Computed values

compound & space group & system & method & remark & result \\
\hline
diamond (C) & - & Al_C-O_C pair, charge 0, spin 1/2, about Cs symmetry, nucleus: C with 4 C at 1.53 to 1.54 Å, 3.7 Å from the atom with the most spin, mean of 2 alike & DD-PBE0 on HSE06 geometries & - & carbon-13 contact hyperfine coupling 11.5 MHz; ¹³C anisotropic hyperfine parameter b (A∥ = a + 2b) 1.49 MHz; atomic spin population (Voronoi partitioning) 0.011 electrons \\
4H-SiC & No. 186 & Rh_i, 4H polytype, charge 0, spin 1/2, about C1 symmetry, nucleus: C with 4 Si at 1.81 to 2.03 Å and 1 Rh at 2.18 Å, 3.34 Å from the atom with the most spin & r²SCAN on HSE06 geometries & in a test radical the isotropic part was over 25% off the all-electron value & carbon-13 contact hyperfine coupling 4.90 MHz; ¹³C anisotropic hyperfine parameter b (A∥ = a + 2b) 3.83 MHz \\